Simulation summary

Task: estimate the r2SCAN+rVV10//rev-vdW-DF2 result for the transfer of one hydrogen atom from adsorbed CNH2 to the Mo/N-terminated β-Mo2N(001) surface to leave adsorbed CNH (remark: the same calculation in rev-vdW-DF2 missed its lab check).
Answer: Ea from the adsorbed reactant 1.36 eV

Q: What does r2SCAN+rVV10//rev-vdW-DF2 give for CH2C* dissociation to CHC* + H* at the (110) surface of molybdenum (remark: the same calculation in rev-vdW-DF2 missed its lab check; the saddle is mainly another motion than the bond's breaking)?
A: The Ea from the adsorbed reactant is 0.08 eV.

Task: estimate the optB88-vdW//rev-vdW-DF2 result for the decomposition of chemisorbed or physisorbed CH2NH to surface-bound CH2N and H on Al/Ni-terminated NiAl(110) (remark: the same calculation in rev-vdW-DF2 missed its lab check).
Answer: Ea from the adsorbed reactant 1.09 eV and transition-state energy referenced to the vapor-phase reactant -0.13 eV

Q: What does r2SCAN+rVV10//rev-vdW-DF2 give for the reaction Co(CO)* → Co* + CO* on Co/Si-terminated CoSi2(110) (remark: the same calculation in rev-vdW-DF2 missed its lab check)?
A: The Ea from the adsorbed reactant is 0.66 eV.

Q: What does r2SCAN+rVV10//rev-vdW-DF2 give for the dissociation of TiI* into Ti* and I* on Si-terminated C49 TiSi2(021) (lattice parameters a < c < b) (remark: the same calculation in rev-vdW-DF2 missed its lab check; the surface itself rearranges)?
A: The Ea from the adsorbed reactant is 0.85 eV.

Q: What does rev-vdW-DF2 give for the dissociation of an adsorbed C6 chain into CCCC* and C2* on the Ru(10-15) surface (chain-C6: a chain of bare carbon atoms) (remark: this method missed its lab check)?
A: The Ea from the adsorbed reactant is 0.89 eV.

Q: What does r2SCAN+rVV10//rev-vdW-DF2 give for the reaction PH2* → PH* + H* on Al-terminated θ-CuAl2(001) (remark: the same calculation in rev-vdW-DF2 missed its lab check)?
A: The Ea from the adsorbed reactant is 0.44 eV.

Q: What does optB88-vdW//rev-vdW-DF2 give for the reaction PF2* → PF* + F* on Si-terminated tetragonal MoSi2(112) (remark: the same calculation in rev-vdW-DF2 missed its lab check)?
A: The Ea from the adsorbed reactant is 0.70 eV.

Task: estimate the rev-vdW-DF2 result for the reaction SiHCl* → SiH* + Cl* on Si-terminated TaSi2(10-12) (remark: this method missed its lab check).
Answer: Ea from the adsorbed reactant 0.67 eV

Q: What does r2SCAN+rVV10//rev-vdW-DF2 give for the decomposition of chemisorbed or physisorbed CNH to surface-bound CN and H on Ni/Si-terminated NiSi(111) (remark: the same calculation in rev-vdW-DF2 missed its lab check)?
A: The Ea from the adsorbed reactant is 1.21 eV.

Task: estimate the rev-vdW-DF2 result for SiHCl* dissociation to SiCl* + H* at the (110) surface of tungsten (remark: this method missed its lab check).
Answer: Ea from the adsorbed reactant 0.02 eV

Q: What does rev-vdW-DF2 give for δ-Ni2Si(100) (axes b < a < c), Ni-terminated: cyclo[C(CH2CH3)(SiCl3)CHCHCHCH]* → cyclo[C(CH2CH3)(SiCl2)CHCHCHCH]* + Cl* (remark: this method missed its lab check)?
A: The Ea from the adsorbed reactant is 0.69 eV and the transition-state energy referenced to the vapor-phase reactant is -1.33 eV.

Q: What does r2SCAN+rVV10//rev-vdW-DF2 give for the reaction SiCl* → Cl* + Si* on Rh(211) (remark: the same calculation in rev-vdW-DF2 missed its lab check; the slab's lower magnetic state isn't used)?
A: The Ea from the adsorbed reactant is 0.52 eV.

Q: What does optB88-vdW//rev-vdW-DF2 give for the reaction acac* → CH3C(CH)O* + CH3CO* on Cu(111) (acac: acetylacetonate) (remark: the same calculation in rev-vdW-DF2 missed its lab check)?
A: The Ea from the adsorbed reactant is 1.38 eV.

Task: estimate the optB88-vdW//rev-vdW-DF2 result for the reaction AlBrI* → AlBr* + I* on Al-terminated γ-TiAl(110) (remark: the same calculation in rev-vdW-DF2 missed its lab check).
Answer: Ea from the adsorbed reactant 0.22 eV

Task: estimate the RPBE//rev-vdW-DF2 result for the step Ti(c-CCHCHCHCH)Cl3(ad) → TiCl3(ad) + c-CCHCHCHCH(ad) at the N/Ti-terminated (100) face of TiN (remark: close to its periodic image, so may depend on the cell's size).
Answer: Ea from the adsorbed reactant 1.92 eV

Q: What does rev-vdW-DF2 give for the reaction Sc(CH3CH(CH2)CH3)Br2* → Sc(CH3C(CH2)CH3)Br2* + H* on Al/Sc-terminated Al3Sc(111) (remark: this method missed its lab check; the barrier may be too low, as DFT didn't follow the whole path)?
A: The Ea from the adsorbed reactant is 0.56 eV.

Task: estimate the r2SCAN+rVV10//rev-vdW-DF2 result for the reaction CH3CH2OH* → CH3CH2O* + H* on Ni(111) (remark: the same calculation in rev-vdW-DF2 missed its lab check).
Answer: Ea from the adsorbed reactant 0.93 eV and transition-state energy referenced to the vapor-phase reactant 0.09 eV

Task: estimate the optB88-vdW//rev-vdW-DF2 result for the reaction CH3NC(CH3)NCH2* → CH3NC(CH3)NCH* + H* on Ru/Si-terminated CsCl-type RuSi(110) (remark: the same calculation in rev-vdW-DF2 missed its lab check).
Answer: Ea from the adsorbed reactant 0.94 eV and transition-state energy referenced to the vapor-phase reactant -1.51 eV

Task: estimate the rev-vdW-DF2 result for the reaction Al(iPr-amd)* → Al* + iPr-amd* on Al/Co-terminated CoAl(110) (iPr-amd: N,N'-diisopropylacetamidinate) (remark: this method missed its lab check; the program warned about an electronic state; DFT didn't follow the whole path).
Answer: Ea from the adsorbed reactant 1.99 eV

Q: What does r2SCAN+rVV10//rev-vdW-DF2 give for the CHNH2* → NH2* + CH* step on Si-terminated RhSi(011), MnP prototype, with b < a < c (remark: the same calculation in rev-vdW-DF2 missed its lab check)?
A: The Ea from the adsorbed reactant is 0.89 eV.

Q: What does optB88-vdW//rev-vdW-DF2 give for the decomposition of chemisorbed or physisorbed CHNH2 to surface-bound CHNH and H on Al/Ir-terminated IrAl(110) (remark: the same calculation in rev-vdW-DF2 missed its lab check)?
A: The Ea from the adsorbed reactant is 0.94 eV.

Q: What does RPBE//rev-vdW-DF2 give for the reaction SiH2N(CH3)2* → N(CH3)2* + SiH2* on Si-terminated TiSi(210) (axes b < c < a)?
A: The Ea from the adsorbed reactant is 0.77 eV.

Task: estimate the RPBE//rev-vdW-DF2 result for the reaction Zr(CH2)* → Zr* + CH2* on Si-terminated ZrSi2(021) (axes c < a < b).
Answer: Ea from the adsorbed reactant 0.73 eV